Simulation summary

When an In atom (bonded to 5 O; 2.98 Å from the defect) at an O vacancy (charge +2; the missing O was bonded to 1 In, 1 Ga and 1 Zn; nearest metals In at 2.1 Å, Ga at 2.3 Å, Zn at 2.4 Å, In at 3.0 Å and In at 3.4 Å) in amorphous InGaZnO4 is calculated with DFT-r2SCAN (remark: such values missed their lab check, which had only other elements; a learned potential made the glass), the ¹¹⁵In quadrupolar coupling constant C_Q is 236 MHz and the quadrupole asymmetry parameter η is 0.76.